RPBE on r2SCAN geometries gives diffusion of interstitial Ni in hexagonal molybdenum monocarbide (P-6m2, hexagonal) (remark: not checked against measurements) a migration energy in the (001) plane of 2.44 eV, an upper-bound activation energy for migration in three dimensions of 4.29 eV and a formation energy of the highest transition state for Ni migration, referenced to bulk Ni of 7.44 eV.
DFT-HSE06 gives the Nb-Sc pair (Nb_{Zr}–Sc_{Zr}) in monoclinic zirconium dioxide (P2_1/c, monoclinic) (in its lowest form at each charge) (remark: the pair may not be bound; the supercell may bias an open shell's anisotropy; not checked against measurements) a minimum eigenvalue of the elastic dipole tensor P(q = -2), electron chemical potential at the VBM (positive for a defect that expands the host) of -3.9 eV, an intermediate principal value of the elastic dipole tensor (positive = expansive) for charge state -2, Fermi level at the VBM of -0.7 eV and a largest eigenvalue of the defect force-dipole tensor at charge -2, with the Fermi level at the valence band edge (positive when the defect expands the lattice) of 6.8 eV.
harmonic transition-state theory on optB88-vdW//rev-vdW-DF2 gives HCl* dissociation to Cl* + H* on Pt-precovered (7.6 nm⁻²) Si-terminated PtSi(011) (axes b < a < c) (1.58 nm² cell) (remark: the same calculation in rev-vdW-DF2 missed its lab check on clean surfaces' barriers; the surface itself rearranges; the layer rearranges into a lower form than its reference; the layer has a lower arrangement that the search missed; the saddle has no imaginary mode on a rigid slab) a log10 k_b (s⁻¹ per site, unit coverages) at 300 °C of -0.2.
r2SCAN molecular dynamics predicts that a primary B recoil in cubic boron nitride (F-43m, cubic) (bonded to 4 N, 184-atom cell at 0 K, kicked about 3° off [110], 38° from pointing at a bonded neighbour, on a line that passes 0.1 Å from the B atom 2.5 Å ahead) has a maximum excursion d_max of the primary knock-on atom (PKA) following a recoil of 11.9 eV of 1.16 Å, a maximum excursion d_max of the primary knock-on atom (PKA) following a recoil of 14.3 eV of 1.34 Å, a maximum excursion d_max of the primary knock-on atom (PKA) following a recoil of 17.2 eV of 1.55 Å, a maximum excursion d_max of the primary knock-on atom (PKA) following a recoil of 20.6 eV of 1.83 Å, a maximum excursion d_max of the primary knock-on atom (PKA) following a recoil of 24.8 eV of 2.37 Å and a maximum excursion d_max of the primary knock-on atom (PKA) following a recoil of 27.1 eV of 3.21 Å.
LAK with a full core hole on r2SCAN geometries gives an O atom (neighbours Zn at 1.98 Å (which has 4 O), Zn at 2.00 Å (4 O), In at 2.15 Å (5 O), In at 2.25 Å (6 O); 2.56 Å from the defect) at an O vacancy (charge 0; the missing O was bonded to 1 In and 2 Zn; nearest metals Zn at 1.6 Å, Zn at 1.6 Å, In at 2.1 Å, Zn at 2.8 Å and In at 3.0 Å) in In-Ga-Zn oxide (amorphous, 1:1:2 metal atomic ratio) (remark: such values missed their lab check; a learned potential made the glass) a ΔE_onset (O K-edge XAS, relative to the same atom without the defect) of -0.62 eV and a centre-of-gravity shift of the O K-edge absorption spectrum with respect to the same atom in the defect-free cell of -0.21 eV.
HSE06 on r2SCAN+rVV10 geometries gives (Be, Sn)-codoped GaN in the rocksalt structure (4.17% and 4.17% of cation sites, respectively) (stress-free, one quasi-random Ga44Be2Sn2N48 cell) (remark: not checked against measurements) a valence-band maximum relative to that of the wurtzite phase, aligned at the anions of 0.06 eV and a LUMO level relative to the wurtzite phase's LUMO, aligned at the anions of -1.02 eV.
RPBE//r2SCAN+rVV10 gives the reaction Si3H8(g) → SiH(SiH3)2* + H* (dissociative adsorption; SiH(SiH3)2 goes to the Ge atom and H to the Sn atom) at the two atoms of one dimer (bare Ge and bare Sn) on otherwise H-covered Ge(001)-2×1 (2.56 nm² cell) (remark: r2SCAN+rVV10 missed its lab check on barriers; a lower path may exist) an energy barrier measured from the adsorbed state of 0.73 eV, a TS energy vs. separated reactants of 1.15 eV, a ΔE‡_rev of 1.43 eV and an overall energy barrier (largest rise from any state to a later one) of 1.15 eV.
DFT-r2SCAN gives an O atom (bonded to 4 Zn; 2.70 Å from the defect) at an O vacancy holding one H (charge +1; as H on metal; the missing O was bonded to 1 Ga and 3 Zn; nearest metals Zn at 1.7 Å, Zn at 2.3 Å, Zn at 2.5 Å, Zn at 2.6 Å and Ga at 3.3 Å) in gallium zinc oxide (amorphous, 1 Ga per 2 Zn) (remark: such values missed their lab check; a learned potential made the glass; includes a lasting rearrangement of the glass) an electric quadrupole coupling constant C_Q of the O-17 nucleus of 3.71 MHz and a quadrupolar asymmetry parameter η_Q of 0.12.
PBEsol on HSE06 geometries predicts that the Y-H pair (Y_{Hf}–H_{i}) in baddeleyite-type hafnia (charge +1, spin 1/2, about C1 symmetry, nucleus: Y with 7 O at 2.16 to 2.39 Å, part of the defect, 2.39 Å from the atom with the most spin) (remark: the isotropic part lacks core polarization) has a ⁸⁹Y isotropic hyperfine coupling constant of 1.87 MHz and a ⁸⁹Y dipolar hyperfine coupling constant T (A∥ = A_iso + 2T) of -0.05 MHz.
RPBE on r2SCAN geometries predicts that Pd diffusing by the vacancy mechanism in orthorhombic iridium monosilicide (Pnma, orthorhombic) (on Si's site, paired with a vacancy of Si, axes b < a < c, rich limits set by the pure elements or spontaneous vacancies, ignoring other compounds) (remark: the same calculation in r2SCAN missed its lab check; an upper bound; diffusion in real samples may be far faster) has a Q with thermal equilibrium vacancies (Ir-rich limit) of 2.18 eV and a Q with thermal equilibrium vacancies (Si-rich limit) of 3.51 eV.
HSE06-D3(BJ)//r2SCAN+rVV10 gives the reaction Si2H6(g) → SiH3* + SiH3* (dissociative adsorption; SiH3 goes to the Sb atom and SiH3 to the Ga atom) at two bonded surface atoms (bare Ga and bare Sb) on clean GaSb(110) (1.58 nm² cell) (remark: r2SCAN+rVV10 missed its lab check on barriers) an energy barrier measured from the adsorbed state of 1.54 eV, a TS energy vs. separated reactants of 0.74 eV, a ΔE‡_rev of 1.91 eV and an overall energy barrier (largest rise from any state to a later one) of 1.54 eV.
RPBE//rev-vdW-DF2 gives SiH2Cl2 adsorbed on Ni/Si-terminated NiSi(111) precovered with 1.9 (EtCp) per nm² (1.54 nm² cell) (remark: the same calculation in rev-vdW-DF2 missed its lab check on clean surfaces; an adsorbed state may be short-lived) an adsorption energy, with more negative values meaning stronger binding of 0.31 eV.
PBEsol ΔSCF on r2SCAN+rVV10 geometries gives a C atom (in C2H6Al; bonded to 3 H and Al; one of 2 alike) of the adsorbed product of the step O-H* + AlMe3 → O-AlMe2* + CH4 on α-quartz SiO2(10-10) with 7.6 vicinal silanols per nm² (coverage 0.76 per nm²) (remark: its lab check passed, but had no case like this; the product may have lower forms) a C 1s BE (vs. E_vac of the adsorbate-free surface, one-point calibration to experiment) of 288.64 eV.
binary-encounter-Bethe (BEB) theory on G0W0 levels//ωB97X-D3(BJ) predicts that gaseous CdI (name: cadmium monoiodide) (remark: not checked against measurements) has a k_iz (Maxwellian, T_e = 2 eV) of 8.9e-16 m³/s, a k_iz (Maxwellian, T_e = 3 eV) of 5.4e-15 m³/s, a k_iz (Maxwellian, T_e = 5 eV) of 2.6e-14 m³/s and a k_iz (Maxwellian, T_e = 10 eV) of 1e-13 m³/s.
RPBE//rev-vdW-DF2 gives Ir(C2H4)* → Ir* + C2H4* (IrAl(110), Al/Ir-terminated, precovered with 5.9 AlCl nm⁻²) (1.02 nm² cell) (remark: the layer rearranges into a higher form than its reference, and a lower one may exist; only an estimate, as no saddle converged; the clean surface's value is doubtful) a transition-state destabilisation relative to the clean surface, both energies referenced to the gas (positive = less stable) of -0.40 eV.
harmonic transition-state theory on optB88-vdW//rev-vdW-DF2 predicts that the surface reaction Al(CH3CH(CH2)CH3)3(a) → Al(CH3CH(CH2)CH3)2(a) + CH3CH(CH2)CH3(a) on Al/Ni-terminated NiAl(110) with a preadsorbed CH2CHCH2 density of 1.8 nm⁻² (1.64 nm² cell) (remark: the same calculation in rev-vdW-DF2 missed its lab check on clean surfaces' barriers; the barrier may be too high, as the path starts above the reactants' lowest state; the saddle has no imaginary mode on a rigid slab; the layer rearranges into a higher form than its reference, and a lower one may exist; may be too fast, as any rise to the separated fragments isn't counted) has a log10 of the forward rate constant in s⁻¹ at 200 °C of 5.1, a log10 of the forward rate constant in s⁻¹ at 300 °C of 6.2 and a log10 of the forward rate constant in s⁻¹ at 400 °C of 7.0.